Simulation summary

With hybrid DFT (HSE06), we obtain for hexagonal KSrP (P-62m, #189) a theoretical least direct gap of 1.49 eV.
With DFT (r2SCAN), we obtain for rhombohedral Li3TlF6 (R3, #146) a volume of 10.8 Å³ per atom.